Simulation summary

| crystal | theory | remark | result |
|---|---|---|---|
| monolayer WSSe (Se side down) on AuIn2(111) | r2SCAN+rVV10 with HSE06 band edges | this method failed a lab check: a barrier's change between two contacts, against spectra | n-type Schottky barrier height 0.835 eV; p-type Schottky barrier height 1.10 eV |
| trigonal CaZn2As2(0001) covered by orthorhombic Pd2B(110) | r2SCAN+rVV10 with HSE06 band edges | this method failed a lab check: a barrier's change between two metals on one substrate | n-type Schottky barrier height 1.18 eV; p-type Schottky barrier height 0.0327 eV |
| P4/mmm Ba2Nb5O9(001) on F-43m BeTe(110) | r2SCAN+rVV10 with HSE06 band edges | this method failed a lab check: a barrier's change between two metals on one substrate | n-type Schottky barrier height 0.330 eV; p-type Schottky barrier height 2.05 eV |
| cubic indium antimonide (110) covered by tetragonal molybdenum monoboride (001) | r2SCAN+rVV10 with HSE06 band edges | this method failed a lab check: a barrier's change between two metals on one substrate | n-type Schottky barrier height -0.472 eV; p-type Schottky barrier height 0.561 eV |
| orthorhombic LaAsTe(001) covered by face-centered cubic aluminum(110) | r2SCAN+rVV10 with HSE06 band edges | this method failed a lab check: a barrier's change between two metals on one substrate | n-type Schottky barrier height 0.0802 eV; p-type Schottky barrier height 0.375 eV |
| rhombohedral alumina(0001) covered by hexagonal chromium antimonide (0001) | r2SCAN+rVV10 with HSE06 band edges | this method failed a lab check: a barrier's change between two metals on one substrate | n-type Schottky barrier height 3.87 eV; p-type Schottky barrier height 4.32 eV |
| single-layer gallium selenide on an indium(101) electrode | r2SCAN+rVV10 with HSE06 band edges | this method failed a lab check: a barrier's change between two contacts, against spectra | n-type Schottky barrier height 0.601 eV; p-type Schottky barrier height 2.39 eV |
| Al0.8Zn0.2O1.4 gate dielectric on gallium nitride | r2SCAN with hybrid band edges | a learned potential made the glass; this method failed a lab check: barrier for electrons | conduction-band offset ΔE_c (barrier for electrons) 1.96 eV |